First-principles data

formula & case & theory & remark & ΔBE(Si 2p3/2) vs. Si bonded to 2 H and 2 I in SiH$_{2}$I$_{2}$(g) [eV] \\
\hline
bare GaAs(110) & Si atom (in H2ISi; bonded to 2 H and I, and to As of the surface) of reacted SiH2I2 (split into H2ISi (on As) and I (on Ga)), coverage 0.74 per nm² & PBEsol ΔSCF on r2SCAN+rVV10 geometries & not checked against measurements; other products may be lower & -1.92 \\